Calculated properties

## Si, S<sub>Si</sub>–Cl<sub>i</sub>, charge 0, spin 1/2, about Cs symmetry, nucleus: Si with 1 Cl at 2.09 Å and 3 Si at 2.32 to 2.34 Å, 4.77 Å from the atom with the most spin
r2SCAN on HSE06 geometries results
remark: the isotropic part lacks core polarization
²⁹Si a<sub>iso</sub>: -20.4 MHz
anisotropic part b of the silicon-29 hyperfine interaction (where A∥ = a + 2b): -7.10 MHz